Within TM, Mg₄Sn₂STe₅ (space group P3m1) is found to have a theoretical band gap of 0.00 eV.
LHO (space group C2/m) was studied in r²SCAN, where its bulk modulus equals 109 GPa.
Within r²SCAN, HfCoSi (space group Pnma) (biaxial ε∥ = -1%, (010) plane) is found to have a volume of 14.0 Å³/atom.
Ag₂CdSiS₂Se₂ (space group C2) (biaxial ε∥ = -0.8%, (001) plane) was studied in mBJ, where its mean electron effective mass equals 0.24 m_e.